Simulation summary

compound & symmetry & case & functional & remark & result \\
\hline
orthorhombic AuCuO & No. 67 & external pressure of 1.5 GPa & DFT (LDA) & - & density 10.81 g/cc; average distance from each atom to its closest neighbor 1.876 Å; minimum first-shell coordination distance d_min of O 1.806 Å; ΔV/V -1.214 % \\
orthorhombic HfMnCo & No. 74 & - & DFT (PBEsol) & not the ground state & density 12.16 g/cc; average distance from each atom to its closest neighbor 2.505 Å; length of lattice vector a 4.647 Å; unit-cell edge length b 4.941 Å; c-axis length 6.956 Å; average Hf-site bond length (16 nearest neighbors) 2.868 Å \\
hexagonal Mg3SeTe2 & No. 186 & - & DFT (PBE) & - & density 3.543 g/cc; average distance from each atom to its closest neighbor 2.701 Å; length of lattice vector a 4.489 Å; c-axis length 21.87 Å; average Mg-site bond length (4 nearest neighbors) 2.747 Å \\
PtPdGeSi & Pmc21 & - & DFT (PBEsol) & - & density 10.86 g/cc; average distance from each atom to its closest neighbor 2.437 Å; length of lattice vector a 3.598 Å; unit-cell edge length b 6.060 Å; c-axis length 5.641 Å; average Pd-site bond length (10 nearest neighbors) 2.684 Å \\
monoclinic Ir2PtNiGe4 & No. 6 & - & DFT (PBEsol) & - & density 12.72 g/cc; average distance from each atom to its closest neighbor 2.441 Å; length of lattice vector a 5.417 Å; unit-cell edge length b 3.637 Å; c-axis length 6.152 Å; lattice angle β of the conventional cell 90.24 ° \\
trigonal Ga5AlAs6 & No. 157 & - & DFT (PBEsol) & - & density 5.023 g/cc; average distance from each atom to its closest neighbor 2.450 Å; length of lattice vector a 6.918 Å; c-axis length 6.583 Å; average As-site bond length (4 nearest neighbors) 2.453 Å \\
tetragonal IrRh & No. 123 & - & DFT (r2SCAN) & - & density 17.48 g/cc; average distance from each atom to its closest neighbor 2.704 Å \\
monoclinic In2AlN3 & No. 8 & - & DFT (PBEsol) & - & density 6.037 g/cc; average distance from each atom to its closest neighbor 1.996 Å; length of lattice vector a 12.51 Å; unit-cell edge length b 3.377 Å; c-axis length 8.066 Å; lattice angle β of the conventional cell 105.3 ° \\
monoclinic Mo4SeTe7 & No. 6 & - & rVV10 & - & density 7.229 g/cc; average distance from each atom to its closest neighbor 2.717 Å; length of lattice vector a 6.176 Å; unit-cell edge length b 3.567 Å; c-axis length 14.14 Å; lattice angle β of the conventional cell 90.04 ° \\
SrPbZr2S6 & Pmm2 & - & DFT (PBEsol) & - & density 4.459 g/cc; average distance from each atom to its closest neighbor 2.541 Å; length of lattice vector a 4.920 Å; unit-cell edge length b 9.882 Å; c-axis length 5.129 Å; average Sr-site bond length (4 nearest neighbors) 3.108 Å \\
cubic ReRu & No. 221 & - & DFT (PBE) & - & density 16.28 g/cc; average distance from each atom to its closest neighbor 2.670 Å; length of lattice vector a 3.083 Å; minimum pair distance r_min around Ru sites 2.670 Å \\
cubic Li2InCd & No. 225 & - & DFT (PBEsol) & - & density 5.610 g/cc; average distance from each atom to its closest neighbor 2.851 Å; length of lattice vector a 6.585 Å; average Cd-site bond length (8 nearest neighbors) 2.851 Å \\
monoclinic LaSc5Al2O12 & No. 8 & - & DFT (r2SCAN) & - & density 4.319 g/cc; average distance from each atom to its closest neighbor 1.923 Å; length of lattice vector a 10.83 Å; unit-cell edge length b 8.360 Å; c-axis length 5.179 Å; lattice angle β of the conventional cell 90.98 ° \\
monoclinic Li4VCO6 & No. 5 & - & DFT (r2SCAN) & - & density 2.671 g/cc; average distance from each atom to its closest neighbor 1.660 Å; length of lattice vector a 9.587 Å; unit-cell edge length b 5.338 Å; c-axis length 5.535 Å; lattice angle β of the conventional cell 125.0 ° \\
orthorhombic ZrTiGe2 & No. 59 & - & DFT (PBEsol) & - & density 6.860 g/cc; average distance from each atom to its closest neighbor 2.644 Å; length of lattice vector a 3.786 Å; unit-cell edge length b 7.462 Å; c-axis length 4.873 Å; average Zr-site bond length (12 nearest neighbors) 2.951 Å \\
Ta2NbN3 & P-6m2 & - & DFT (PBEsol) & - & density 12.91 g/cc; average distance from each atom to its closest neighbor 2.214 Å \\
TiSn5N8 & F-43m & - & DFT (PBEsol) & - & density 6.979 g/cc; average distance from each atom to its closest neighbor 2.066 Å; length of lattice vector a 8.951 Å; average Ti-site bond length (4 nearest neighbors) 1.979 Å \\
InSb2Ga3N6 & P31m & - & DFT (PBEsol) & - & density 6.296 g/cc; average distance from each atom to its closest neighbor 2.008 Å; length of lattice vector a 5.660 Å; c-axis length 6.195 Å; average Sb-site bond length (4 nearest neighbors) 2.340 Å \\
cubic W3GaC & No. 221 & - & DFT (PBEsol) & - & density 15.05 g/cc; average distance from each atom to its closest neighbor 2.230 Å; length of lattice vector a 4.119 Å; average W-site bond length (2 nearest neighbors) 2.059 Å \\
orthorhombic HfTi2ZrO8 & No. 25 & - & DFT (PBEsol) & - & density 5.391 g/cc; average distance from each atom to its closest neighbor 1.980 Å; length of lattice vector a 3.875 Å; unit-cell edge length b 3.889 Å; c-axis length 10.08 Å; average Zr-site bond length (6 nearest neighbors) 2.077 Å \\
rhombohedral CdZnTe2 & No. 160 & - & DFT (LDA) & - & density 6.022 g/cc; average distance from each atom to its closest neighbor 2.644 Å; length of lattice vector a 4.376 Å; c-axis length 21.60 Å; average Cd-site bond length (4 nearest neighbors) 2.745 Å \\
tetragonal SrPbSi2O6 & No. 123 & - & DFT (PBE) & - & density 7.194 g/cc; average distance from each atom to its closest neighbor 2.008 Å; length of lattice vector a 3.720 Å; c-axis length 7.458 Å; average Si-site bond length (6 nearest neighbors) 1.861 Å \\
Li3Au3PAs & P3m1 & - & DFT (PBEsol) & - & density 9.110 g/cc; average distance from each atom to its closest neighbor 2.579 Å; length of lattice vector a 4.394 Å; c-axis length 7.822 Å; first-shell ⟨d⟩ at the Au site 2.837 Å \\
tetragonal Ba2TiNbO6 & No. 123 & - & DFT (PBEsol) & - & density 6.512 g/cc; average distance from each atom to its closest neighbor 2.165 Å; length of lattice vector a 4.025 Å; c-axis length 8.050 Å; average Ba-site bond length (12 nearest neighbors) 2.847 Å \\
H2CdSiO4 & Pm & - & DFT (PBEsol) & - & density 5.248 g/cc; average distance from each atom to its closest neighbor 1.385 Å; length of lattice vector a 4.504 Å; unit-cell edge length b 2.884 Å; c-axis length 5.035 Å; lattice angle β of the conventional cell 92.39 ° \\
tetragonal WSO6 & No. 99 & - & DFT (PBE) & - & density 5.020 g/cc; average distance from each atom to its closest neighbor 1.609 Å; length of lattice vector a 4.864 Å; average S-site bond length (5 nearest neighbors) 1.598 Å \\
tetragonal Li2PbIn & No. 139 & - & DFT (PBE) & - & density 6.544 g/cc; average distance from each atom to its closest neighbor 3.001 Å; length of lattice vector a 9.955 Å; c-axis length 6.881 Å \\
orthorhombic InCuNiSn & No. 31 & - & DFT (PBE) & - & density 8.324 g/cc; average distance from each atom to its closest neighbor 2.632 Å; length of lattice vector a 4.214 Å; unit-cell edge length b 5.078 Å; c-axis length 6.634 Å; average In-site bond length (12 nearest neighbors) 3.008 Å \\
orthorhombic MnCoPd2 & No. 47 & - & DFT (PBEsol) & - & density 10.26 g/cc; average distance from each atom to its closest neighbor 2.628 Å; length of lattice vector a 2.699 Å; unit-cell edge length b 3.636 Å; c-axis length 5.392 Å; average Pd-site bond length (12 nearest neighbors) 2.656 Å \\
trigonal Ni2FeClBr5 & No. 156 & - & rVV10 & - & density 4.771 g/cc; average distance from each atom to its closest neighbor 2.564 Å; length of lattice vector a 3.684 Å; c-axis length 18.01 Å; average Ni-site bond length (6 nearest neighbors) 2.543 Å \\
tetragonal Sn4SeTe3 & No. 123 & - & DFT (PBEsol) & - & density 6.485 g/cc; average distance from each atom to its closest neighbor 3.061 Å; length of lattice vector a 4.397 Å; c-axis length 12.41 Å; average Sn-site bond length (6 nearest neighbors) 3.107 Å \\
trigonal SnPb2Se2Te & No. 164 & - & DFT (PBEsol) & - & density 7.742 g/cc; average distance from each atom to its closest neighbor 3.051 Å; length of lattice vector a 4.358 Å; c-axis length 10.68 Å; average Pb-site bond length (6 nearest neighbors) 3.125 Å \\